Simulation summary

PBE0-D3(BJ)/SMD//B3LYP-D4 gives the aqueous cleavage of the Si-O bond of Si(SiH3)3-OH (a cluster model of silicon) by water (3 further explicit waters, in pure water, a second alternative to the lowest path found, associative path) (remark: this method missed its lab check) an overall free-energy barrier ΔG‡ (25 °C, largest climb from the reactants or any earlier minimum) of 97.8 kJ mol⁻¹.
LC-ωPBE-D3(BJ)/SMD//B3LYP-D4 predicts that the aqueous-phase reaction of NH<sub>2</sub>O⁻ with SiHF<sub>2</sub>-SiH<sub>3</sub> (Si cluster model) that breaks the Si-Si bond (associative alternative to the lowest reaction path identified, at 1 M etchant with 3 more explicit waters) (remark: this method missed its lab check; rough, as a constrained structure stands in for a saddle) has an overall free-energy barrier ΔG‡ (25 °C, largest climb from the reactants or any earlier minimum) of 57.8 kJ mol⁻¹.
ωB97M-V/SMD//B3LYP-D4 gives oxalic-acid-induced cleavage of the Zn-O bond in the Zn(OH)(H<sub>2</sub>O)<sub>2</sub>-OGa(OH)<sub>2</sub>(H<sub>2</sub>O) cluster model of an In, Ga, Zn or Sn oxide (e.g. IGZO or ITO), in aqueous solution (1 M etchant, 3 more waters treated explicitly, bond from the metal to the incoming group forms first) (remark: this method missed its lab check; the metal has fewer neighbors than in many solids, so may react far more easily than its film; the metal may hold too few waters; ωB97M-V's barriers on metals are below measured ones; forms with a further bridge, which can be much lower, were left out) an overall free-energy barrier ΔG‡ (25 °C, largest climb from the reactants or any earlier minimum) of 30.9 kJ mol⁻¹ and a base-10 logarithm of the per-bond Eyring rate in s⁻¹ at 25 °C and an etchant concentration of 1 mol L⁻¹ of 7.4.
ωB97M-V/SMD//B3LYP-D4 gives the reaction of ClO⁻ with SiF<sub>2</sub>-Si in aqueous solution (Si-Si bond oxidation, (100)-like edge of a Si10 cage cluster capped with H) (oxidation by a one-step mechanism, 1 mol dm⁻³ etchant, 3 explicit water molecules added) (remark: this method missed its lab check; rough, as its top isn't a saddle; only the oxidant's O transfer was searched, and its Cl transfer may be much faster) an overall free-energy barrier ΔG‡ (25 °C, largest climb from the reactants or any earlier minimum) of 32.7 kJ mol⁻¹ and a base-10 logarithm of the per-bond Eyring rate in s⁻¹ at 25 °C and an etchant concentration of 1 mol L⁻¹ of 7.1.
r²SCAN-D4/SMD//B3LYP-D4 gives H<sub>2</sub>O<sub>2</sub>-mediated oxidation of the Ge–Ge bond of GeH(GeH<sub>3</sub>)(SiH<sub>3</sub>)-GeH<sub>3</sub> (a molecular model of SiGe) in water (oxidation by a one-step mechanism, 1 mol dm⁻³ etchant, 3 explicit water molecules added) (remark: this method missed its lab check; another saddle is lower in this method; ωB97M-V's barriers for Ge and SiGe are far above those from measured etch rates) an overall free-energy barrier ΔG‡ (25 °C, largest climb from the reactants or any earlier minimum) of 137.0 kJ mol⁻¹ and a base-10 logarithm of the per-bond Eyring rate in s⁻¹ at 25 °C and an etchant concentration of 1 mol L⁻¹ of -11.2.
r²SCAN-D4/SMD//B3LYP-D4 gives H<sub>2</sub>SO<sub>5</sub>-induced Si–C bond oxidation in aqueous medium for a cluster mimicking low-k SiOC:H (Si(OSiH<sub>3</sub>)<sub>2</sub>(OH)-CH<sub>3</sub>) (3 additional explicit water molecules, 1 M preassociated etchant, stepwise oxidation) (remark: this method missed its lab check; B3LYP-D4 and ωB97M-V disagree, so the saddle may be misplaced) an overall free-energy barrier ΔG‡ (25 °C, largest climb from the reactants or any earlier minimum) of 110.2 kJ mol⁻¹ and a lg(k/s⁻¹) per bond from Eyring theory at 25 °C and c(preassociated etchant) = 1 mol/L of -6.5.
DLPNO-CCSD(T)/CBS//B3LYP-D4 plus ωB97M-V/SMD solvation predicts that the aqueous oxidation of the Si-B bond of SiH2(OH)-BH3⁻ (a cluster model of boron-doped silicon) by H2O2 with F⁻ (3 further explicit waters, etchant at 1 mol/L, its parts already together, one-step oxidation) (remark: this method missed its lab check; continuum solvation is poor at so high a charge) has an overall free-energy barrier ΔG‡ (25 °C, largest climb from the reactants or any earlier minimum) of 133.8 kJ mol⁻¹ and a lg(k/s⁻¹) per bond from Eyring theory at 25 °C and c(preassociated etchant) = 1 mol/L of -10.6.
PBE0-D3(BJ)/SMD//B3LYP-D4 predicts that Si–Si scission by aqueous NH<sub>4</sub>⁺/HF<sub>2</sub>⁻ in SiH<sub>2</sub>(OH)-SiH<sub>3</sub> (Si cluster model) (1 M pre-complexed etchant, +3 explicit H2O, associative route, alternative to the lowest route found) (remark: this method missed its lab check) has an overall free-energy barrier ΔG‡ (25 °C, largest climb from the reactants or any earlier minimum) of 83.4 kJ mol⁻¹.
r²SCAN-D4/SMD//B3LYP-D4 predicts that Ga-O bond scission in Ga(OH)<sub>2</sub>(H<sub>2</sub>O)-OSi(OH)<sub>3</sub> (Ga silicate cluster model) by H<sub>2</sub>O<sub>2</sub> in water without O-O bond cleavage (1 M etchant, 3 more waters treated explicitly, bond from the metal to the incoming group forms first) (remark: this method missed its lab check; the metal has fewer neighbors than in many solids, so may react far more easily than its film; the metal may hold too few waters; ωB97M-V's barriers on metals are below measured ones; forms with a further bridge, which can be much lower, were left out) has an overall free-energy barrier ΔG‡ (25 °C, largest climb from the reactants or any earlier minimum) of 45.6 kJ mol⁻¹ and a base-10 logarithm of the per-bond Eyring rate in s⁻¹ at 25 °C and an etchant concentration of 1 mol L⁻¹ of 4.8.
ωB97M-V/C-PCM//B3LYP-D4 predicts that the breaking of the Si-N bond of the SiN_x model cluster Si(NH<sub>2</sub>)<sub>3</sub>-NH<sub>2</sub> by the H<sub>3</sub>PO<sub>4</sub>/H<sub>3</sub>O⁺ pair in water (microsolvated by 3 additional H2O, c(preassociated etchant) = 1 mol/L, associative path) (remark: this method missed its lab check; ωB97M-V's Si-N barriers are far below those from measured etch rates) has an overall free-energy barrier ΔG‡ (25 °C, largest climb from the reactants or any earlier minimum) of 72.6 kJ mol⁻¹ and a lg(k/s⁻¹) per bond from Eyring theory at 25 °C and c(preassociated etchant) = 1 mol/L of 0.1.
DLPNO-CCSD(T)/CBS//B3LYP-D4 plus ωB97M-V/SMD solvation gives the cleavage of the Si–O bond by aqueous F⁻ in the Si(OH)F<sub>2</sub>-OSiH<sub>3</sub> cluster model of SiO<sub>2</sub> (plus 4 explicit H2O, etchant conc. 1 M, proceeding associatively) (remark: this method missed its lab check) an overall free-energy barrier ΔG‡ (25 °C, largest climb from the reactants or any earlier minimum) of 76.1 kJ mol⁻¹ and a base-10 logarithm of the per-bond Eyring rate in s⁻¹ at 25 °C and an etchant concentration of 1 mol L⁻¹ of -0.5.
PBE0-D3(BJ)/SMD//B3LYP-D4 gives aqueous acid attack by H<sub>3</sub>O⁺ on cluster-modeled SiGe (SiH<sub>2</sub>(OH)-GeH<sub>3</sub>) with hydrolytic Si-Ge bond rupture (direct mechanism with no adduct intermediate, 3 additional explicit waters, etchant concentration 1 mol/L) (remark: this method missed its lab check; probably too high, as the hydronium must stay beside the bond; ωB97M-V's barriers for Ge and SiGe are far above those from measured etch rates) an overall free-energy barrier ΔG‡ (25 °C, largest climb from the reactants or any earlier minimum) of 130.6 kJ mol⁻¹ and a base-10 logarithm of the per-bond Eyring rate in s⁻¹ at 25 °C and an etchant concentration of 1 mol L⁻¹ of -10.1.
PBE0-D3(BJ)/SMD//B3LYP-D4 predicts that the aqueous-phase reaction of NH<sub>2</sub>O⁻ with SiF<sub>3</sub>-SiH<sub>3</sub> (Si cluster model) that breaks the Si-Si bond (plus 3 explicit H2O, etchant conc. 1 M, proceeding associatively) (remark: this method missed its lab check) has an overall free-energy barrier ΔG‡ (25 °C, largest climb from the reactants or any earlier minimum) of 47.9 kJ mol⁻¹ and a base-10 logarithm of the per-bond Eyring rate in s⁻¹ at 25 °C and an etchant concentration of 1 mol L⁻¹ of 4.4.
ωB97M-V/SMD//B3LYP-D4 predicts that the aqueous-phase oxidation of SiH<sub>3</sub>-GeH<sub>3</sub> (a model cluster for SiGe) with H<sub>2</sub>SO<sub>5</sub> at the Si-Ge bond (3 additional explicit water molecules, 1 M preassociated etchant, single-step oxidation) (remark: this method missed its lab check; ωB97M-V's barriers for Ge and SiGe are far above those from measured etch rates) has an overall free-energy barrier ΔG‡ (25 °C, largest climb from the reactants or any earlier minimum) of 133.7 kJ mol⁻¹ and a lg(k/s⁻¹) per bond from Eyring theory at 25 °C and c(preassociated etchant) = 1 mol/L of -10.6.
ωB97M-V/C-PCM//B3LYP-D4 gives the aqueous cleavage of the In-As bond of In(OH)2(H2O)-AsH2 (a cluster model of InAs) by HF (2 further explicit waters, etchant at 1 mol/L, a path on which the metal first binds the new group) (remark: this method missed its lab check; the metal has fewer neighbors than in many solids, so may react far more easily than its film; the metal may hold too few waters; ωB97M-V's barriers on metals are below measured ones) an overall free-energy barrier ΔG‡ (25 °C, largest climb from the reactants or any earlier minimum) of 119.4 kJ mol⁻¹ and a base-10 logarithm of the per-bond Eyring rate in s⁻¹ at 25 °C and an etchant concentration of 1 mol L⁻¹ of -8.1.
r²SCAN-D4/SMD//B3LYP-D4 predicts that the aqueous cleavage of the Si-Si bond of Si(OH)3-SiH2BH3⁻ (a cluster model of boron-doped silicon) by HF2⁻ (3 further explicit waters, etchant at 1 mol/L, associative path) (remark: this method missed its lab check; continuum solvation is poor at so high a charge) has an overall free-energy barrier ΔG‡ (25 °C, largest climb from the reactants or any earlier minimum) of 114.2 kJ mol⁻¹ and a base-10 logarithm of the per-bond Eyring rate in s⁻¹ at 25 °C and an etchant concentration of 1 mol L⁻¹ of -7.2.
ωB97M-V/C-PCM//B3LYP-D4 gives water-induced Si–O bond scission in aqueous Si(OH)<sub>2</sub>F-OSiH<sub>3</sub> (a molecular model of SiO<sub>2</sub>) (pure water, 4 explicit water molecules added, via the associative pathway) (remark: this method missed its lab check) an overall free-energy barrier ΔG‡ (25 °C, largest climb from the reactants or any earlier minimum) of 63.0 kJ mol⁻¹ and a decadic logarithm of the Eyring–Polanyi rate per bond in s⁻¹ at 25 °C in neat water of 1.8.
r²SCAN-D4/SMD//B3LYP-D4 predicts that the wet-etch step in which aqueous HF<sub>2</sub>⁻ breaks the Si-Ge bond of the SiGe cluster model Si(OH)<sub>3</sub>-Ge(GeH<sub>3</sub>)<sub>3</sub> (plus 3 explicit H2O, etchant conc. 1 M, proceeding associatively) (remark: this method missed its lab check; ωB97M-V's barriers for Ge and SiGe are far above those from measured etch rates) has an overall free-energy barrier ΔG‡ (25 °C, largest climb from the reactants or any earlier minimum) of 55.2 kJ mol⁻¹ and a base-10 logarithm of the per-bond Eyring rate in s⁻¹ at 25 °C and an etchant concentration of 1 mol L⁻¹ of 3.1.
ωB97M-V/SMD//B3LYP-D4 predicts that the aqueous cleavage of the Sn-O bond of Sn(OH)3-OIn(OH)2(H2O) (a cluster model of an oxide of In, Ga, Zn or Sn, such as IGZO or ITO) by F⁻ (3 further explicit waters, etchant at 1 mol/L, a path on which the metal first binds the new group) (remark: this method missed its lab check; the metal has fewer neighbors than in many solids, so may react far more easily than its film; the metal may hold too few waters; ωB97M-V's barriers on metals are below measured ones; forms with a further bridge, which can be much lower, were left out) has an overall free-energy barrier ΔG‡ (25 °C, largest climb from the reactants or any earlier minimum) of 57.1 kJ mol⁻¹ and a base-10 logarithm of the per-bond Eyring rate in s⁻¹ at 25 °C and an etchant concentration of 1 mol L⁻¹ of 2.8.
PBE0-D3(BJ)/SMD//B3LYP-D4 gives the NH<sub>3</sub>-assisted aqueous hydrolysis of the Si-Si bond of Si(OH)F-Si on a cage edge, in a ten-atom silicon cluster model capped with H mimicking a (100) face (plus 3 explicit H2O, etchant conc. 1 M, proceeding associatively) (remark: this method missed its lab check) an overall free-energy barrier ΔG‡ (25 °C, largest climb from the reactants or any earlier minimum) of 51.2 kJ mol⁻¹ and a base-10 logarithm of the per-bond Eyring rate in s⁻¹ at 25 °C and an etchant concentration of 1 mol L⁻¹ of 3.8.
PBE0-D3(BJ)/SMD//B3LYP-D4 predicts that the aqueous-phase oxidation of SiH<sub>2</sub>(SiH<sub>3</sub>)-SiH<sub>3</sub> (a model cluster for silicon) by HO<sub>2</sub>⁻ at the Si-Si bond (1 further explicit water, etchant at 1 mol/L, an alternative to the lowest path found, multistep oxidation) (remark: this method missed its lab check; with so few waters the barrier may be far off) has an overall free-energy barrier ΔG‡ (25 °C, largest climb from the reactants or any earlier minimum) of 36.8 kJ mol⁻¹.
r²SCAN-D4/SMD//B3LYP-D4 predicts that aqueous Si-O bond rupture in the Si(NH<sub>2</sub>)(OH)<sub>2</sub>-OSiH<sub>3</sub> cluster model of Si oxynitride with H<sub>2</sub>F<sub>3</sub>⁻ as the etching species (plus 3 explicit H2O, etchant conc. 1 M, proceeding associatively) (remark: this method missed its lab check; probably overstates the barrier, as another protonated group would leave first) has an overall free-energy barrier ΔG‡ (25 °C, largest climb from the reactants or any earlier minimum) of 41.0 kJ mol⁻¹ and a base-10 logarithm of the per-bond Eyring rate in s⁻¹ at 25 °C and an etchant concentration of 1 mol L⁻¹ of 5.6.
DLPNO-CCSD(T)/CBS//B3LYP-D4 plus ωB97M-V/SMD solvation gives aqueous-phase hydrolytic cleavage of the Si–H bond of SiF<sub>3</sub>-H with H<sub>3</sub>O⁺ as the acid (associative alternative to the lowest reaction path identified, at 1 M etchant with 3 more explicit waters) (remark: this method missed its lab check; probably too high, as the hydronium must stay beside the bond) an overall free-energy barrier ΔG‡ (25 °C, largest climb from the reactants or any earlier minimum) of 115.5 kJ mol⁻¹.
ωB97M-V/C-PCM//B3LYP-D4 gives the aqueous cleavage of the Si-O bond of SiF3-OSi(OH)3 (a cluster model of SiO2) by water (6 further explicit waters, in pure water, an alternative to the lowest path found, associative path) (remark: this method missed its lab check; rough, as a constrained structure stands in for a saddle) an overall free-energy barrier ΔG‡ (25 °C, largest climb from the reactants or any earlier minimum) of 26.1 kJ mol⁻¹.
PBE0-D3(BJ)/SMD//B3LYP-D4 predicts that the aqueous cleavage of the Ge-H bond of Ge(GeH3)(SiH3)2-H (a cluster model of SiGe) by water (3 further explicit waters, in pure water, direct path with no adduct) (remark: this method missed its lab check; ωB97M-V's barriers for Ge and SiGe are far above those from measured etch rates) has an overall free-energy barrier ΔG‡ (25 °C, largest climb from the reactants or any earlier minimum) of 184.1 kJ mol⁻¹ and a decadic logarithm of the Eyring–Polanyi rate per bond in s⁻¹ at 25 °C in neat water of -19.5.
r²SCAN-D4/SMD//B3LYP-D4 gives water-induced Si–O bond scission in aqueous Si(OSiH<sub>3</sub>)F<sub>2</sub>-OSiH<sub>3</sub> (a molecular model of SiO<sub>2</sub>) (1 extra explicit H2O, pure water with no added etchant, stepwise via adduct) (remark: this method missed its lab check) an overall free-energy barrier ΔG‡ (25 °C, largest climb from the reactants or any earlier minimum) of 60.3 kJ mol⁻¹ and a decadic logarithm of the Eyring–Polanyi rate per bond in s⁻¹ at 25 °C in neat water of 2.2.
PBE0-D3(BJ)/SMD//B3LYP-D4 gives the cleavage of the Si–O bond by H<sub>2</sub>O<sub>2</sub> (O–O bond retained) in water for the SiF<sub>3</sub>-OSi(OH)<sub>3</sub> cluster model of SiO<sub>2</sub> (plus 3 explicit H2O, etchant conc. 1 M, proceeding associatively) (remark: this method missed its lab check) an overall free-energy barrier ΔG‡ (25 °C, largest climb from the reactants or any earlier minimum) of 59.6 kJ mol⁻¹ and a base-10 logarithm of the per-bond Eyring rate in s⁻¹ at 25 °C and an etchant concentration of 1 mol L⁻¹ of 2.3.
LC-ωPBE-D3(BJ)/SMD//B3LYP-D4 gives the aqueous cleavage of the Si-H bond of Si(SiH3)3-H (a cluster model of silicon) by HF (1 further explicit water, etchant at 1 mol/L, direct path with no adduct) (remark: this method missed its lab check) an overall free-energy barrier ΔG‡ (25 °C, largest climb from the reactants or any earlier minimum) of 162.8 kJ mol⁻¹ and a base-10 logarithm of the per-bond Eyring rate in s⁻¹ at 25 °C and an etchant concentration of 1 mol L⁻¹ of -15.7.
r²SCAN-D4/SMD//B3LYP-D4 predicts that the aqueous cleavage of the Si-O bond of Si(CH3)(OH)2-OSiH3 (a cluster model of a low-k organosilicate) by OH⁻ (1 further explicit water, etchant at 1 mol/L, associative path) (remark: this method missed its lab check; with so few waters the barrier may be far off) has an overall free-energy barrier ΔG‡ (25 °C, largest climb from the reactants or any earlier minimum) of 54.4 kJ mol⁻¹ and a base-10 logarithm of the per-bond Eyring rate in s⁻¹ at 25 °C and an etchant concentration of 1 mol L⁻¹ of 3.3.
ωB97M-V/SMD//B3LYP-D4 predicts that Si–Sb bond rupture of SiF<sub>3</sub>–SbH<sub>2</sub>, a Si:Sb cluster model, by water-solvated OH⁻ (plus 3 explicit H2O, etchant conc. 1 M, proceeding associatively) (remark: this method missed its lab check) has an overall free-energy barrier ΔG‡ (25 °C, largest climb from the reactants or any earlier minimum) of 38.8 kJ mol⁻¹ and a base-10 logarithm of the per-bond Eyring rate in s⁻¹ at 25 °C and an etchant concentration of 1 mol L⁻¹ of 6.0.
r²SCAN-D4/SMD//B3LYP-D4 gives wet-etch hydrolysis of the Si-O bond of Si(CH<sub>2</sub>OH)(OH)<sub>2</sub>-OSiH<sub>3</sub> by water with H<sub>3</sub>PO<sub>4</sub> as helper (cluster stand-in for a low-k film or silane monolayer) (associative alternative to the lowest reaction path identified, at 1 M etchant with 3 more explicit waters) (remark: this method missed its lab check; a structure keeps a stray imaginary mode) an overall free-energy barrier ΔG‡ (25 °C, largest climb from the reactants or any earlier minimum) of 74.6 kJ mol⁻¹.
PBE0-D3(BJ)/SMD//B3LYP-D4 gives the aqueous cleavage of the Si-O bond of Si(OSiH3)F2-OSiH3 (a cluster model of SiO2) by acid hydrolysis with H3O⁺ (2 further explicit waters, etchant at 1 mol/L, an alternative to the lowest path found, associative path) (remark: this method missed its lab check; probably too high, as the hydronium must stay beside the bond) an overall free-energy barrier ΔG‡ (25 °C, largest climb from the reactants or any earlier minimum) of 84.1 kJ mol⁻¹.